GdO(IO3) in Pca21, orthorhombic by r2SCAN+rVV10 -> O 2p orbital occupancy per atom 4.9, barycentre of the filled part of the O 2p band referenced to the valence band edge E_v -2.56 eV
Sr2Ir3PdSn4 in P-4m2, tetragonal by r²SCAN -> Ir 5d orbital occupancy per atom 8.3, centroid of the occupied Ir 5d PDOS (E_F = 0) -2.46 eV, Pd 4d orbital occupancy per atom 9.4, centroid of the occupied Pd 4d PDOS (E_F = 0) -3.35 eV, Sn 5s orbital occupancy per atom 1.5, centroid of the occupied Sn 5s PDOS (E_F = 0) -7.92 eV
Zn3V2O8 in Cmce by r²SCAN -> Zn 3d orbital occupancy per atom 9.9, barycentre of the filled part of the Zn 3d band referenced to the valence band edge E_v -4.36 eV, V 3d orbital occupancy per atom 2.9, barycentre of the filled part of the V 3d band referenced to the valence band edge E_v -3.38 eV, O 2p orbital occupancy per atom 5.0, barycentre of the filled part of the O 2p band referenced to the valence band edge E_v -2.69 eV
Rb2NaAcCl6 in P21/c, monoclinic by r2SCAN+rVV10 -> Rb 4p orbital occupancy per atom 6.0, barycentre of the filled part of the Rb 4p band referenced to the valence band edge E_v -8.09 eV, Ac 6d orbital occupancy per atom 1.6, Ac 5f orbital occupancy per atom 0.5, barycentre of the filled part of the Ac 5f band referenced to the valence band edge E_v -0.61 eV, Cl 3p orbital occupancy per atom 5.6
Ca2NiPt4Ge3 in P-4m2, tetragonal by r²SCAN -> Ni 3d orbital occupancy per atom 8.9, centroid of the occupied Ni 3d PDOS (E_F = 0) -1.32 eV, Pt 5d orbital occupancy per atom 9.1, centroid of the occupied Pt 5d PDOS (E_F = 0) -4.03 eV, Ge 4s orbital occupancy per atom 1.5, centroid of the occupied Ge 4s PDOS (E_F = 0) -9.42 eV
TaMoIr6 in P-6m2, hexagonal by r²SCAN -> Ta 5d orbital occupancy per atom 3.9, centroid of the occupied Ta 5d PDOS (E_F = 0) -3.82 eV, Mo 4d orbital occupancy per atom 5.2, centroid of the occupied Mo 4d PDOS (E_F = 0) -3.64 eV, Ir 5d orbital occupancy per atom 7.8, centroid of the occupied Ir 5d PDOS (E_F = 0) -3.93 eV
K5SiP3 in Pnma, orthorhombic by r2SCAN+rVV10 -> K 3p orbital occupancy per atom 6.0, barycentre of the filled part of the K 3p band referenced to the valence band edge E_v -14.74 eV, Si 3p orbital occupancy per atom 2.6, P 3p orbital occupancy per atom 4.4, barycentre of the filled part of the P 3p band referenced to the valence band edge E_v -1.55 eV
ScRhCuAl in F-43m, cubic by r²SCAN -> Al 3p orbital occupancy per atom 2.5, centroid of the occupied Al 3p PDOS (E_F = 0) -3.17 eV
GdCo5P3 in Pnma by r²SCAN -> Gd 5d orbital occupancy per atom 2.6, Gd 4f orbital occupancy per atom 7.1, centroid of the occupied Gd 4f PDOS (E_F = 0) -4.47 eV, Co 3d orbital occupancy per atom 7.9, centroid of the occupied Co 3d PDOS (E_F = 0) -2.11 eV, P 3p orbital occupancy per atom 3.7
Ni13Pt2 in P-1, triclinic by r²SCAN -> Ni 3d orbital occupancy per atom 8.8, centroid of the occupied Ni 3d PDOS (E_F = 0) -2.25 eV, Pt 5d orbital occupancy per atom 9.0, centroid of the occupied Pt 5d PDOS (E_F = 0) -4.08 eV
K2Co2PdSe4 in Fmmm by r²SCAN -> Se 4p orbital occupancy per atom 4.7, barycentre of the filled part of the Se 4p band referenced to the valence band edge E_v -3.45 eV
Mg3BiSb in P21/m, monoclinic by r2SCAN+rVV10 -> Sb 5p orbital occupancy per atom 5.0, barycentre of the filled part of the Sb 5p band referenced to the valence band edge E_v -3.00 eV